Simulation summary

Formula; System; Functional; Remark; Result
oxygen interstitial near the interface between orthorhombic Hf0.5Zr0.5O2(100) and amorphous SiO2; 1.6 Å into the orthorhombic Hf0.5Zr0.5O2 from interface 2, bonded to 2 Hf + 1 O + 1 Zr at charge +2, bonded to 1 Hf + 2 Zr at charge -2; HSE; "one site in one model; this method missed its lab check"; "vertical trap level above E_V of orthorhombic Hf0.5Zr0.5O2 for charge +1 to 0 2.63 eV; Franck-Condon relaxation energy in charge state 0 after the vertical transition from +1 1.60 eV; vertical trap level above E_V of orthorhombic Hf0.5Zr0.5O2 for charge 0 to +1 0.01 eV; Franck-Condon relaxation energy in charge state +1 after the vertical transition from 0 1.02 eV; mass-weighted distortion ΔQ (+1/0) 4.1 amu^½ Å"
single oxygen vacancy near the interface between (100)-oriented orthorhombic Hf0.5Zr0.5O2 and the amorphous Al2O3 beneath it; 0.1 Å into the orthorhombic Hf0.5Zr0.5O2 from interface 2, at a site bonded to 1 Al + 1 Hf + 1 Zr; HSE; "one site in one model; a metastable level; this method missed its lab check; includes rebonding"; "vertical trap level above E_V of orthorhombic Hf0.5Zr0.5O2 for charge +1 to +2 2.74 eV; Franck-Condon relaxation energy in charge state +2 after the vertical transition from +1 1.89 eV; mass-weighted distortion ΔQ (+2/+1) 5.0 amu^½ Å"